Calculated properties

crystal & symmetry & theory & mass density [g/cc] & energy relative to competing phases [meV atom⁻¹] & E_coh per atom [eV per atom] \\
\hline
BaCCl & C2/m & r²SCAN & 3.68 & 57 & 5.16 \\
Ca2TeS & R-3m & r²SCAN & 3.62 & 53 & 4.49 \\
BiIO₆ & P312, trigonal & r²SCAN+rVV10 & 5.83 & 289 & 3.01 \\
HfZrBr₄Cl₄ & P2/c, monoclinic & r²SCAN+rVV10 & 4.08 & 15 & 4.25 \\